Computed values

When the Mg-Mo pair (Mg_In–Mo_In) in cubic indium(III) oxide (charge +1, spin 1/2, on the In site with 6 O at a mean 2.18 Å and the In site with 6 O at a mean 2.19 Å, about C1 symmetry, nucleus: In with 6 O at 2.12 to 2.29 Å, 3.34 Å from the atom with the most spin) is calculated with DD-PBE0 on HSE06 geometries (remark: the isotropic part lacks core polarization), the ¹¹⁵In isotropic hyperfine constant is 241 MHz and the anisotropic ¹¹⁵In hyperfine interaction constant b (A∥ = a + 2b) is 5.75 MHz.